| crystal | space group | system | method | frequency below which phonons contribute 50% of κ$_{L}$ in 100 nm grains [1/cm] | frequency below which phonons contribute 90% of κ$_{L}$ in 100 nm grains [1/cm] |
|---|---|---|---|---|---|
| Mg$_{2}$Ba$_{3}$Sb$_{4}$ | C2/m | absolute temperature 600 K | r2SCAN+rVV10 | 46 | 85 |
| Zn2PdO4 | P4122 | at 600 K | r²SCAN | 68 | 131 |